DFT results

ZnSnSSe (P6_3mc, no. 186) by r2SCAN+rVV10 -> hole mass (harmonic mean over directions) 0.577 m_e, median energy of the optical transitions 4.544 eV
ordered Rb0.4Na0.6Br (C2/m, no. 12), -0.5% uniaxial strain along [001] by GGA-PBEsol -> hole mass (harmonic mean over directions) 1.233 m_e, energy relative to the unstrained cell 0.067 meV/atom, uniaxial stress, positive in tension -0.098 GPa
Al3Ga3S6TeSe2 (Cm, no. 8), +3% biaxial strain in the (001) plane, other dimensions held by r²SCAN -> hole mass (harmonic mean over directions) 0.855 m_e, energy relative to the unstrained cell 11.82 meV/atom, mean in-plane stress, positive in tension 2.602 GPa
In2AlP3 (Cm) by DFT-LDA -> hole mass (harmonic mean over directions) 0.248 m_e
C6H8B2O4 (P-1, no. 2), +2.4% biaxial strain in the (010) plane by r2SCAN+D3(BJ) (remark: doubtful) -> hole mass (harmonic mean over directions) 1.566 m_e
YAl2BN4 (P2/m, no. 10) by SCAN -> hole mass (harmonic mean over directions) 0.460 m_e
MgTa2O6 (P42/mnm), +3% uniaxial strain along [110] by r2SCAN+SOC -> hole mass (harmonic mean over directions) 2.196 m_e, energy relative to the unstrained cell 11.30 meV/atom, uniaxial stress, positive in tension 10.36 GPa
Ca4Zr3O10 (I4/mmm), at 6 GPa by r2SCAN+rVV10 -> hole mass (harmonic mean over directions) 1.342 m_e
Si2GeC3 (Cm, no. 8), +1.6% biaxial strain in the (100) plane by r²SCAN -> hole mass (harmonic mean over directions) 0.609 m_e, mean in-plane stress, positive in tension 8.668 GPa
InS (indium monosulfide) (Pnnm, no. 58), +0.5% uniaxial strain along [001] by GGA-PBEsol (remark: doubtful: it relaxed to a cell whose proportions differ from the given one's by over 8%) -> hole mass (harmonic mean over directions) 0.310 m_e, energy relative to the unstrained cell 0.090 meV/atom, uniaxial stress, positive in tension 0.307 GPa
ZrTeSe4 (C2/m, no. 12), +3% biaxial strain in the (100) plane by r2SCAN+D3(BJ) (remark: doubtful) -> hole mass (harmonic mean over directions) 0.163 m_e
K2CO3 (dipotassium carbonate) (P2_1/m, no. 11) by GGA-PBEsol (remark: doubtful) -> hole mass (harmonic mean over directions) 4.703 m_e